HISS run on Cu₃AlGa₂O₆ in C2/m finished: electron effective mass m* = 0.57 m_e